DFT results

In3Se4 (P-43m); r²SCAN+rVV10; difference in reflectivity between polarization directions at a wavelength of 633 nm 0 points; ⟨ε2^inter⟩ (λ = 800–2500 nm) 0.6; ⟨σ_abs⟩/V over the 700–1350 nm band for a small sphere in H₂O 16.0 μm² per μm³; ⟨σ_abs⟩/V over the 400–700 nm band for a small sphere in H₂O 2.4 μm² per μm³
Bi4Y5Se (I4/m); r²SCAN+rVV10; difference in reflectivity between polarization directions at a wavelength of 633 nm 1 points
TiN; r2SCAN; difference in reflectivity between polarization directions at a wavelength of 633 nm 0 points; ⟨ε2^inter⟩ (λ = 800–2500 nm) 8.3; ⟨σ_abs⟩/V over the 700–1350 nm band for a small sphere in H₂O 1.41 μm² per μm³; ⟨σ_abs⟩/V over the 400–700 nm band for a small sphere in H₂O 44.8 μm² per μm³
Cu2SrKTe4 (I4mm); r²SCAN+rVV10; difference in reflectivity between polarization directions at a wavelength of 633 nm 35 points; a* − b* 22.1
Y4CI5 (C2/m); r2SCAN; difference in reflectivity between polarization directions at a wavelength of 633 nm 13 points
Bi2Sr3O (Cmcm); r²SCAN+rVV10; difference in reflectivity between polarization directions at a wavelength of 633 nm 76 points; ⟨ε2^inter⟩ (λ = 800–2500 nm) 1.4; ⟨σ_abs⟩/V over the 700–1350 nm band for a small sphere in H₂O 11.7 μm² per μm³; ⟨σ_abs⟩/V over the 400–700 nm band for a small sphere in H₂O 22.2 μm² per μm³
cubic SrVO3 (Pm-3m); r2SCAN; difference in reflectivity between polarization directions at a wavelength of 633 nm 0 points; ⟨ε2^inter⟩ (λ = 800–2500 nm) 0.1; ⟨σ_abs⟩/V over the 700–1350 nm band for a small sphere in H₂O 21.7 μm² per μm³; ⟨σ_abs⟩/V over the 400–700 nm band for a small sphere in H₂O 3.0 μm² per μm³
spinel LiTi2O4 (Fd-3m); r2SCAN; difference in reflectivity between polarization directions at a wavelength of 633 nm 0 points; ⟨ε2^inter⟩ (λ = 800–2500 nm) 5.8; ⟨σ_abs⟩/V over the 700–1350 nm band for a small sphere in H₂O 21.5 μm² per μm³; ⟨σ_abs⟩/V over the 400–700 nm band for a small sphere in H₂O 0.8 μm² per μm³